[a mean-field microkinetic model on r²SCAN+rVV10//rev-vdW-DF2 (worse than guessing on published processes)] thermal ALD process for MoSi2 with MoO2Br2 as the first precursor and Si2H6 as the second reactant on Si-terminated tetragonal MoSi2(112), doses: 10 Pa for 2 s then 100 Pa for 10 s, with 5 s purges (remark: this model missed its lab check; some by-products' volatility is assumed; saturation is unsure, as dense layers rebuild the surface; no growth of MoSi2, with solid SiO2 favoured; that may be false, as this functional puts deposition too far uphill; not yet steady): net number of Mo atoms deposited per unit area per cycle at 100 °C = 0.00 atoms/nm², net number of Si atoms deposited per unit area per cycle at 100 °C = 0.00 atoms/nm²
[a mean-field microkinetic model on RPBE//rev-vdW-DF2 (worse than guessing on published processes)] thermal ALD of Mo3Si on Si-terminated Mo3Si(110) from Mo(N(CH3)2)4, then SiHCl3, then H2, doses: 10 Pa for 2 s then 100 Pa for 10 s then 100 Pa for 10 s, with 5 s purges (remark: this model missed its lab check; growth from the precursor alone may be false; the model has no sink for the precursor's carbon, so any that stays limits growth; some by-products' volatility is assumed; saturation is unsure, as dense layers rebuild the surface; no growth of Mo3Si; that may be false, as this functional puts deposition too far uphill; not yet steady): net number of Mo atoms deposited per unit area per cycle at 100 °C = 0.00 atoms/nm², net number of Si atoms deposited per unit area per cycle at 100 °C = 0.00 atoms/nm²
[a mean-field microkinetic model on RPBE//rev-vdW-DF2 (worse than guessing on published processes)] Mo(CO)6 + O3 + H2 thermal ALD of Mo on an Mo(321) substrate, reactants dosed in the order listed, doses: 10 Pa for 2 s then 100 Pa for 10 s then 100 Pa for 10 s, with 5 s purges (remark: this model missed its lab check; every site acts as a step edge in the model; the model has no sink for the precursor's carbon, so any that stays limits growth; saturation is unsure, as dense layers rebuild the surface; unlimited, CVD-like growth from an endless supply of gas, with solid Mo2C favoured; the outcome rests on a by-product's vapour pressure, which is very unsure): net number of Mo atoms deposited per unit area per cycle at 300 °C = 11000 atoms/nm²